[r2SCAN] Bi₄NiCo₃Zr₄ (P4̄3m, cubic): polycrystalline shear wave velocity = 2.565 km s⁻¹, Θ_D (elastic) = 314.3 K
[MEAM (force field)] MnFe2Co2 (P-1): polycrystalline shear wave velocity = 2.837 km s⁻¹, Θ_D (elastic) = 419.5 K
[PET-OMat-S (machine-learned potential)] AlAu₃Pd₃Ni (C2/c, monoclinic): polycrystalline shear wave velocity = 1.663 km s⁻¹, Θ_D (elastic) = 224.2 K
[MACE-MPA-0 (machine-learned potential)] Al₆Ti₄ZrHf₃ (Imm2, orthorhombic): polycrystalline shear wave velocity = 2.834 km s⁻¹, Θ_D (elastic) = 359.9 K
[MACE-MPA-0 (machine-learned potential)] Cu₃CoY₈S₄ (Cm, monoclinic): polycrystalline shear wave velocity = 2.771 km s⁻¹, Θ_D (elastic) = 330.4 K
[PBEsol] MoCu4Ni3 (Pmm2): polycrystalline shear wave velocity = 2.652 km s⁻¹, Θ_D (elastic) = 392.7 K
[PBEsol] CuLiK₄AsSb (Cm, monoclinic): polycrystalline shear wave velocity = 1.797 km s⁻¹, Θ_D (elastic) = 190.7 K
[PBEsol] NaCoCaBaN (Imma, orthorhombic): polycrystalline shear wave velocity = 2.539 km s⁻¹, Θ_D (elastic) = 302.6 K
[PET-OMat-S (machine-learned potential)] Ir4Pt2AlCo5 (I4/mmm): polycrystalline shear wave velocity = 2.683 km s⁻¹, Θ_D (elastic) = 374.7 K
[PET-MAD-S 1.6 (machine-learned potential)] PbSnCd₂As₂Sb₂ (C2, monoclinic): polycrystalline shear wave velocity = 1.709 km s⁻¹, Θ_D (elastic) = 179.2 K
[r2SCAN] CoNi4 (I4/m): polycrystalline shear wave velocity = 3.296 km s⁻¹, Θ_D (elastic) = 499.9 K
[Stillinger-Weber (force field)] Hg₂Cd₂SeTe₂S (Cm, monoclinic): polycrystalline shear wave velocity = 1.721 km s⁻¹, Θ_D (elastic) = 184.6 K
[EAM (force field)] W2PdPt5 (C222): polycrystalline shear wave velocity = 1.314 km s⁻¹, Θ_D (elastic) = 176.9 K
[rigid-ion Morse (force field)] Ca₄SiGeO₈ (Cmmm, orthorhombic): polycrystalline shear wave velocity = 4.395 km s⁻¹, Θ_D (elastic) = 650.3 K
[PET-OMat-S (machine-learned potential)] Pt₃Co₁₅Mo₃NbTa₂ (P1, triclinic): polycrystalline shear wave velocity = 3.108 km s⁻¹, Θ_D (elastic) = 444.6 K
[PBEsol] Ag₂AuPt (Pmm2, orthorhombic): polycrystalline shear wave velocity = 1.671 km s⁻¹, Θ_D (elastic) = 222.0 K
[MACE-MPA-0 (machine-learned potential)] Mg2ZnHgSe4 (Cm): polycrystalline shear wave velocity = 1.900 km s⁻¹, Θ_D (elastic) = 211.0 K
[PBEsol] Hf2SiGe (P4/mmm): polycrystalline shear wave velocity = 2.128 km s⁻¹, Θ_D (elastic) = 266.2 K
[EAM (force field)] AuPd₃W (Cm, monoclinic): polycrystalline shear wave velocity = 1.542 km s⁻¹, Θ_D (elastic) = 206.2 K
[SevenNet-0 (machine-learned potential)] Hg₅ZnCd₂S₂Te₆ (Cm, monoclinic): polycrystalline shear wave velocity = 1.179 km s⁻¹, Θ_D (elastic) = 123.3 K
[LDA] NaBaSrO6I (F-43m): polycrystalline shear wave velocity = 3.147 km s⁻¹, Θ_D (elastic) = 439.4 K
[PET-MAD-S 1.6 (machine-learned potential)] AgCu₃Sb₄S₈ (Pm, monoclinic): polycrystalline shear wave velocity = 2.067 km s⁻¹, Θ_D (elastic) = 245.9 K
[PET-OMAD-S (machine-learned potential)] In₂Pt₃PdCa₄ (P1, triclinic): polycrystalline shear wave velocity = 1.866 km s⁻¹, Θ_D (elastic) = 221.7 K
[Stillinger-Weber (force field)] Zn₃STeSe (Cc, monoclinic): polycrystalline shear wave velocity = 2.596 km s⁻¹, Θ_D (elastic) = 300.9 K